First-principles data

[DD-r2SCAN] 4H-silicon carbide (space group P6_3mc, #186), vacant Si site paired with a F dopant on a C site, on the hexagonal site of Si and the quasi-cubic site of C, magnetic moment 1 μB at charge -2 and 0 μB at charge -3, metastable configuration at charge -3: triple acceptor level (-2/-3) above E_v = 3.06 eV, triple acceptor level (-2/-3) below E_c = 0.45 eV
[G0W0@r2SCAN + r2SCAN relaxation energies] normal spinel magnesium aluminate, interstitial As atom (remark: a lower state may be missing; a charge may not be stable; the host's gap may be too narrow; not converged with the cell's size; not checked against measurements): double donor level (+2/+1) above E_v = 4.60 eV, donor level (+1/0) above E_v = 4.81 eV
[G0W0@r2SCAN + r2SCAN relaxation energies] rhombohedral yttrium oxyfluoride, Mo dopant on an Y site (remark: less sure for a partly filled d or f shell; the host's gap may be too narrow; not converged with the cell's size; not checked against measurements): triple donor level (+3/+2) above E_v = 2.21 eV
[HSE06] monoclinic hafnium oxide, interstitial Li atom, spin state with total moment 1 μB for defect charge 0 and 0 μB for defect charge -1 (remark: one charge is never the lowest (negative U)): acceptor level (0/-1) above E_v = 5.41 eV, acceptor level (0/-1) below E_c = 0.31 eV